DFT results

Crystal & Space group & Case & Functional & Remark & Result \\
\hline
Ba$_{2}$O$_{6}$TiZr & P4/mmm & - & DFT-PBE & - & enthalpy of formation -3.18 eV atom⁻¹ \\
ordered In$_{0.5}$Ga$_{0.5}$Bi & P4/mmm & - & DFT-PBE & - & cell volume per atom 28.2 Å³ per atom \\
Co$_{3}$Fe$_{4}$Mn & Cmm2 & - & DFT-PBE & - & cell volume per atom 11.4 Å³ per atom \\
BaMgO$_{6}$Ti$_{2}$ & Pmm2 & - & MACE-MPA-0+D3(BJ) (machine-learned potential) & - & lowest q = 0 optical phonon frequency ν$_{opt}$ (minus sign if imaginary) 124.7 1/cm \\
cubic AlBiO$_{3}$ & - & - & DFT-PBEsol & doubtful & reciprocal of the direction-averaged inverse hole effective mass 1.197 mₑ \\
BiSbSeTe$_{2}$ & - & atomically thin sheet, uniaxial strain of +3.2% in the sheet plane, transverse to the shortest primitive vector, no Poisson relaxation & DFT-PBEsol & - & calculated minimum direct band gap 0.872 eV \\
Cu$_{2}$GaInO$_{4}$ & P$\bar{3}$m1 & ε_[0001] = +1.5%, uniaxial & MACE-MPA-0+D3(BJ) (machine-learned potential) & - & cell volume per atom 12.7 Å³ per atom \\
O$_{9}$Pb$_{3}$TiZr$_{2}$ & Cm & - & DFT-PBE & - & cell volume per atom 14.3 Å³ per atom \\
CdMn$_{4}$S$_{5}$ & R$\bar{3}$m & +0.75% biaxial strain parallel to (0001) & DFT-PBEsol & - & a 3.578 Å; lattice constant c 43.98 Å; theoretical density 5.033 g/cm³; nearest-neighbor distance averaged over all atoms 2.509 Å; minimum first-shell coordination distance d$_{min}$ of Mn 2.472 Å; longest Mn–neighbour distance in the first coordination sphere 2.505 Å \\
GeSb$_{2}$Se$_{2}$Te$_{2}$ & R3m & ε_[11$\bar{2}$0] = +2%, uniaxial & rev-vdW-DF2 & - & energy relative to the unstrained structure 1.911 meV atom⁻¹; uniaxial stress σ (positive in tension) 1.069 GPa \\
spinel CdLu$_{2}$Se$_{4}$ & - & +1.5% biaxial strain parallel to (110) & DFT-PBE & - & cell volume per atom 28.9 Å³ per atom \\
CHf$_{4}$N & I$\bar{4}$m2 & -0.75% biaxial strain parallel to (001) & DFT-PBEsol & doubtful & energy relative to the unstrained structure 2.484 meV atom⁻¹ \\